DFT results

formula  symmetry  case  method  result  experiment
ordered Ta0.2Nb0.8C  Immm, No. 71  -  DFT-r2SCAN  crystal density 9.06 g cm⁻³; decomposition energy (negative if stable) 11 meV per atom; cohesive energy 7.81 eV atom⁻¹; total DOS at the Fermi energy 0.35 per eV per atom  -
ZrTaC2  R-3m, No. 166  -  DFT (LDA)  crystal density 10.66 g cm⁻³; decomposition energy (negative if stable) -18 meV per atom; total DOS at the Fermi energy 0.28 per eV per atom  -
RhW7S16  P1, No. 1  -  HSE06+D3  crystal density 7.76 g cm⁻³; decomposition energy (negative if stable) 132 meV per atom  -
Zn5Al4  I4/mmm, No. 139  -  DFT-r2SCAN  crystal density 5.29 g cm⁻³; decomposition energy (negative if stable) 40 meV per atom; cohesive energy 2.37 eV atom⁻¹; total DOS at the Fermi energy 0.28 per eV per atom  -
inverse spinel CuGa2O4  Imma, No. 74  -  r2SCAN+U  crystal density 6.21 g cm⁻³; decomposition energy (negative if stable) 16 meV per atom  CuGa2O4 (spinel, Fd-3m): density = 6.17 g/cm³ (X-ray density)
PbSb2O6-type CaSb2O6  P-31m, No. 162  -  r2SCAN+rVV10  crystal density 5.30 g cm⁻³; decomposition energy (negative if stable) -66 meV per atom; cohesive energy 4.90 eV atom⁻¹  -
ZrFe3  P63/mmc, No. 194  -  DFT-r2SCAN  crystal density 7.48 g cm⁻³; decomposition energy (negative if stable) 273 meV per atom; cohesive energy 4.80 eV atom⁻¹; total DOS at the Fermi energy 0.66 per eV per atom  -
Ag16Hg8Sn7WSe8S24  Cm, No. 8  -  r2SCAN+rVV10  crystal density 5.99 g cm⁻³; decomposition energy (negative if stable) 66 meV per atom; cohesive energy 3.15 eV atom⁻¹; total DOS at the Fermi energy 0.09 per eV per atom  -
YScO2  R-3m, No. 166  -  DFT-PBEsol  crystal density 4.21 g cm⁻³; decomposition energy (negative if stable) 67 meV per atom; total DOS at the Fermi energy 0.16 per eV per atom  -
NaCu(SO4)F  C2/c  -  r2SCAN+U  crystal density 3.61 g cm⁻³; decomposition energy (negative if stable) -10 meV per atom  -
CdSnGeAsP  P1, No. 1  -  r2SCAN+rVV10  crystal density 5.72 g cm⁻³; decomposition energy (negative if stable) 82 meV per atom; cohesive energy 3.15 eV atom⁻¹; total DOS at the Fermi energy 0.04 per eV per atom  -
Fe3Ni4Al  I4/mmm  -  DFT-r2SCAN  crystal density 7.82 g cm⁻³; decomposition energy (negative if stable) 39 meV per atom; cohesive energy 4.74 eV atom⁻¹; total DOS at the Fermi energy 0.47 per eV per atom  -
ErNiGeSi2  Cmmm  -  DFT-r2SCAN  crystal density 7.18 g cm⁻³; decomposition energy (negative if stable) 19 meV per atom; total DOS at the Fermi energy 0.23 per eV per atom  -
BaRu2Sb2  I4/mmm, No. 139  -  DFT-r2SCAN  crystal density 7.86 g cm⁻³; decomposition energy (negative if stable) 50 meV per atom; cohesive energy 4.47 eV atom⁻¹; total DOS at the Fermi energy 0.32 per eV per atom  -
Mg8Sc15InO32  R-3m, No. 166  -  PBE0  crystal density 3.70 g cm⁻³; decomposition energy (negative if stable) 42 meV per atom  -
CaRhAs2  Cmcm, No. 63  -  DFT-r2SCAN  crystal density 6.07 g cm⁻³; decomposition energy (negative if stable) 92 meV per atom; cohesive energy 4.16 eV atom⁻¹; total DOS at the Fermi energy 0.35 per eV per atom  -
Tl4V2O7  P-3m1, No. 164  -  DFT-r2SCAN  crystal density 7.21 g cm⁻³; decomposition energy (negative if stable) -16 meV per atom; cohesive energy 4.76 eV atom⁻¹  Tl4V2O7 (phase not stated): density = 8.21 g/cm³ (292 K)
CaCdSi2As4  I-4, No. 82  -  DFT-r2SCAN  crystal density 4.27 g cm⁻³; decomposition energy (negative if stable) 98 meV per atom; cohesive energy 3.38 eV atom⁻¹  -
LiPdBi  F-43m, No. 216  -  DFT-r2SCAN  crystal density 8.45 g cm⁻³; decomposition energy (negative if stable) 49 meV per atom; cohesive energy 3.07 eV atom⁻¹; total DOS at the Fermi energy 0.46 per eV per atom  -
CaO  -  spin-unpolarized  r2SCAN+U+rVV10  crystal density 3.41 g cm⁻³  CaO (Fm-3m): density = 3.25 g/cm³ (298 K)
Sc6FeSb2  P-62m, No. 189  -  DFT-r2SCAN  crystal density 4.73 g cm⁻³; decomposition energy (negative if stable) 19 meV per atom; cohesive energy 4.38 eV atom⁻¹; total DOS at the Fermi energy 0.65 per eV per atom  -
Ni6Al2B  Fm-3m, No. 225  -  r2SCAN+rVV10  crystal density 7.29 g cm⁻³; decomposition energy (negative if stable) 16 meV per atom; cohesive energy 5.25 eV atom⁻¹; total DOS at the Fermi energy 0.52 per eV per atom  -
Cd2ZnTe2S  Cmc21, No. 36  -  r2SCAN+rVV10  crystal density 5.56 g cm⁻³; decomposition energy (negative if stable) 57 meV per atom; cohesive energy 2.67 eV atom⁻¹  -
LiMgAg3  P4/mmm, No. 123  -  DFT-r2SCAN  crystal density 6.96 g cm⁻³; decomposition energy (negative if stable) 27 meV per atom; cohesive energy 2.52 eV atom⁻¹; total DOS at the Fermi energy 0.30 per eV per atom  -
Ca2Bi  I4/mmm, No. 139  -  r2SCAN+rVV10  crystal density 4.91 g cm⁻³; decomposition energy (negative if stable) -6 meV per atom; cohesive energy 3.26 eV atom⁻¹  -
Mn5Ga  Cmmm, No. 65  -  DFT-r2SCAN  crystal density 6.49 g cm⁻³; decomposition energy (negative if stable) 10 meV per atom; cohesive energy 3.26 eV atom⁻¹; total DOS at the Fermi energy 0.51 per eV per atom  -
BiAl7V24O72  P-1, No. 2  -  DFT-r2SCAN  crystal density 2.98 g cm⁻³; decomposition energy (negative if stable) 11 meV per atom; cohesive energy 5.91 eV atom⁻¹  -
V3Al2C  P4132, No. 213  -  DFT-r2SCAN  crystal density 4.97 g cm⁻³; cohesive energy 5.27 eV atom⁻¹; total DOS at the Fermi energy 0.52 per eV per atom  -
GaZr6N4  P63/mmc, No. 194  -  DFT-r2SCAN  crystal density 6.96 g cm⁻³; decomposition energy (negative if stable) 97 meV per atom; cohesive energy 6.61 eV atom⁻¹; total DOS at the Fermi energy 0.39 per eV per atom  -
LaSnBi  Cmcm, No. 63  -  DFT-r2SCAN  crystal density 8.17 g cm⁻³; decomposition energy (negative if stable) 38 meV per atom; cohesive energy 3.99 eV atom⁻¹; total DOS at the Fermi energy 0.34 per eV per atom  -
ordered Zr0.0625Ti0.9375S2  R-3m, No. 166  -  r2SCANh  crystal density 3.18 g cm⁻³; decomposition energy (negative if stable) 23 meV per atom  -
Lu7GaW8O32  C2, No. 5  -  r2SCAN+U  crystal density 9.65 g cm⁻³; decomposition energy (negative if stable) 33 meV per atom  -